Formula	Space group	System	Theory	Result
PdHf$_2$	No. 139	(100) surface plane, thickness t = 8.2 Å	r2SCAN+D3(BJ)	work function 3.66 eV
Si$_3$CGe$_2$	No. 156	neutral vacancy on the Ge sublattice (site 2 of 2), 24-atom simulation cell	GFN1-xTB (tight binding)	density of states within about 0.4 eV of the Fermi energy 0.304 states/eV per atom